At the HSE06 level, a complex of selenium incorporated on the arsenic sublattice and a gallium-site vacancy in zincblende GaAs (ground-state configuration in each charge state) shows a CTL (-1/-2) referenced to the valence band edge, cell volume changed hydrostatically by -1.5% of 0.491 eV, a CTL (-1/-2) referenced to the valence band edge, cell volume changed hydrostatically by +1.5% of 0.514 eV, a defect level (-1/-2) above E_v with +2% biaxial strain in the (001) plane, in the energetically preferred orientation of 0.415 eV, a defect level E(-1/-2) − E_v in the most stable orientation, uniaxially stressed along [110] to -1% strain of 0.473 eV and a defect level E(-1/-2) − E_v in the most stable orientation, uniaxially stressed along [110] to +1% strain of 0.487 eV.

At the HSE06 level, a complex of a substitutional gold impurity and a substitutional gallium impurity in c-Si (ground-state configuration in each charge state) (remark: the spin is unsure) shows a CTL (+1/0) referenced to the valence band edge, cell volume changed hydrostatically by -1.5% of 0.212 eV, a CTL (+1/0) referenced to the valence band edge, cell volume changed hydrostatically by +1.5% of 0.206 eV, a defect level (+1/0) above E_v with -2% biaxial strain in the (001) plane, in the energetically preferred orientation of 0.211 eV, a defect level (+1/0) above E_v with +2% biaxial strain in the (001) plane, in the energetically preferred orientation of 0.100 eV, a defect level E(+1/0) − E_v in the most stable orientation, uniaxially stressed along [110] to -1% strain of 0.131 eV and a defect level E(+1/0) − E_v in the most stable orientation, uniaxially stressed along [110] to +1% strain of 0.207 eV.

According to HSE06, a complex of silicon incorporated on the hafnium sublattice and titanium incorporated on the hafnium sublattice in baddeleyite-type HfO₂ (ground-state configuration in each charge state) (remark: the spin is unsure; the supercell may bias an open shell's anisotropy; not checked against measurements) has a CTL (-1/-2) referenced to the valence band edge, cell volume changed hydrostatically by -1.5% of 4.968 eV, a CTL (-1/-2) referenced to the valence band edge, cell volume changed hydrostatically by +1.5% of 4.838 eV, a thermodynamic transition level ε(-1/-2) relative to the valence band maximum under -2% biaxial strain in the (001) plane of 5.340 eV, a thermodynamic transition level ε(-1/-2) relative to the valence band maximum under +2% biaxial strain in the (001) plane of 4.582 eV, a (-1/-2) charge transition level above the VBM at -1% strain under uniaxial stress along [100] of 5.012 eV and a (-1/-2) charge transition level above the VBM at +1% strain under uniaxial stress along [100] of 4.767 eV.

At the HSE06 level, a complex of silicon incorporated on the aluminum sublattice and silicon incorporated on the aluminum sublattice in alpha-Al₂O₃ [R-3c, no. 167] (ground-state configuration in each charge state) (remark: the pair may not be bound; not checked against measurements) shows a CTL (+2/-2) referenced to the valence band edge, cell volume changed hydrostatically by -1.5% of 6.608 eV, a CTL (+2/-2) referenced to the valence band edge, cell volume changed hydrostatically by +1.5% of 6.299 eV, a thermodynamic transition level ε(+2/-2) relative to the valence band maximum under -2% biaxial strain in the (001) plane of 6.741 eV, a thermodynamic transition level ε(+2/-2) relative to the valence band maximum under +2% biaxial strain in the (001) plane of 5.943 eV, a defect level E(+2/-2) − E_v in the most stable orientation, uniaxially stressed along [100] to -1% strain of 6.503 eV and a defect level E(+2/-2) − E_v in the most stable orientation, uniaxially stressed along [100] to +1% strain of 6.362 eV.